Computed values

## Zr4RuRh3 intermetallic [Amm2]
r²SCAN results
elastic Debye temperature: 339.4 K

## Pd5Ag2 [C2/c]
GGA-PBEsol results
elastic Debye temperature: 271.8 K

## SnSi2Ge3 [C2221]
PET-OMat-S (machine-learned potential) results
elastic Debye temperature: 346.7 K

## Ba2Cu3O5 [Cmmm]
SevenNet-0 (machine-learned potential) results
elastic Debye temperature: 353.9 K